DFT results

(1 0 0)-oriented Mo₄W₂NbTa₂ surface (C2/m), 19.3 Å slab; vdW-DF-cx (remark: doubtful: it includes the strain energy of another functional's geometry); surface energy: 3.82 J/m2
Zr2MoAu (P4/mmm), (110) surface, 9.6 Å film; DFT-PBEsol; surface energy: 1.92 J/m2
CeRuSn (C2/m), (001) surface, 14.4 Å film; hybrid DFT (HSE06) (remark: doubtful: it includes the strain energy of another functional's geometry); surface energy: 1.16 J/m2
(1 0 0)-oriented Cs₂N₃Br surface (P4/mbm), 6.3 Å slab; MACE-MPA-0 (machine-learned potential); surface energy: 0.18 J/m2
(1 1 0)-oriented monoclinic NbAlO₄ surface, 10.7 Å slab; rVV10 (remark: doubtful: it includes the strain energy of another functional's geometry); surface energy: 1.03 J/m2
(0 0 1)-oriented InCu₂Ca surface (Pmma), 14.3 Å slab; HISS (remark: doubtful: it includes the strain energy of another functional's geometry); surface energy: 0.70 J/m2
(1 0 1)-oriented Mo₄W₅ surface (I4/mmm), 11.9 Å slab; r2SCAN+SOC (remark: doubtful: it includes the strain energy of another functional's geometry); surface energy: 3.79 J/m2
(0 1 0)-oriented CdMgSeTe surface (Cc), 4.4 Å slab; DFT-PBEsol; surface energy: 0.29 J/m2
(1 0 0)-oriented EuLi₂GeS₄ surface (I-42m), 6.5 Å slab; HISS (remark: doubtful: it includes the strain energy of another functional's geometry); surface energy: 0.42 J/m2
(1 0 0)-oriented ZnNiPtHf surface (I-4m2), 5.9 Å slab; hybrid DFT (HSE06) (remark: doubtful: it includes the strain energy of another functional's geometry); surface energy: 1.91 J/m2
(1 0 0)-oriented Zn₆Ag₃Au₂ surface (C2/m), 12.5 Å slab; DFT-PBEsol; surface energy: 0.87 J/m2
(10-10)-oriented AlZr₆As₂ surface (P-62m), 6.3 Å slab; hybrid DFT (HSE06) (remark: doubtful: it includes the strain energy of another functional's geometry); surface energy: 1.79 J/m2